With r²SCAN+rVV10//rev-vdW-DF2, we obtain for the reaction Ti(N(CH3)2)3(Cp)* + H* → Ti(N(CH3)2)3* + CpH* on Si-terminated C54-TiSi2(111) precovered with 13.2 H per nm² (in-plane cell area 1.82 nm²) (remark: the same calculation in rev-vdW-DF2 missed its lab check on clean surfaces' barriers; the surface itself rearranges; the layer rearranges into a lower form than its reference; the layer has a lower arrangement that the search missed; the search may have missed a lower arrangement of the layer; may include a further rebuilding of the surface; the barrier may be too low, as DFT didn't follow the whole path; only an estimate, as no saddle converged) an activation barrier from the separately adsorbed reactants of 1.41 eV.